Calculated properties

We ran rev-vdW-DF2 on the dissociation of adsorbed SiH₂F into adsorbed SiHF and H on Mo(321) (remark: not checked against measurements) and found that its reaction energy for separately adsorbed reactants and products is -0.36 eV. When the point defect Ba_Hf in o-HfO₂ (space group Pca2₁) is calculated with DFT-HSE06 (remark: a further charge may be stable), the most positive stable charge is 0.00 e and the lower end of the stable charge-state range is -2 e. When a Zr atom (bonded to 4 Cl, and to 3 O of the surface) of intact adsorbed ZrCl4 on hydroxylated α-Al2O3(0001), with 15.3 bridging OH per nm² (coverage 0.73 per nm²) is calculated with r2SCAN ΔSCF on r2SCAN+rVV10 geometries (remark: its lab check passed, but had no case like this; its calibration, in a metal, may not carry over; less sure for a transition metal in a compound), the Zr 3d5/2 binding energy (referenced to the vacuum level of the adsorbate-free surface, calibrated to one measured line) is 186.49 eV. We ran transition-state theory on rev-vdW-DF2//r2SCAN+rVV10 on the reaction [C5HF6O2]* + Ru(EtCp)2 → EtCp* + [C5HF6O2]Ru(EtCp) (Ru(EtCp)2 = bis(ethylcyclopentadienyl)ruthenium) at a full inhibitor layer of hexafluoroacetylacetone (enol) (bound by Hhfac + NH2* → C5HO2F6* + NH3; 1.7 per nm²), less one molecule per cell, on amorphous Si₃N₄ with 4.3×10¹⁴ cm⁻² NH₂ and 4.3×10¹⁴ cm⁻² NH (surface cell area 1.16 nm², p = 10 Pa) (remark: not checked against measurements; from a constrained structure, not a true saddle; its edge-sharing tetrahedra may be unusually reactive; one patch of a glass that a learned potential made; the final products' energy is unknown; the slab has a lower form; with estimated vibrations) and found that its log10 of the net rate per site in s⁻¹ at 150 °C, ignoring competing reactions is -55.9, its log10 of the net rate per site in s⁻¹ at 250 °C, ignoring competing reactions is -45.5 and its log10 of the net rate per site in s⁻¹ at 350 °C, ignoring competing reactions is -38.4.